Compound	System	Theory	Remark	Bader charge of Zr (at rest) [e]	Bader volume of Zr (at rest) [Å³]	Magnetic moment of Zr (at rest) [μB]	Distance from Zr to its nearest atom (at rest) [Å]
amorphous Ni$_{55}$W$_{45}$ with one added Zr atom	geometry-optimized from the largest cavities, site average	DFT-r2SCAN	a learned potential made the glass	1.51	12.3	0	2.52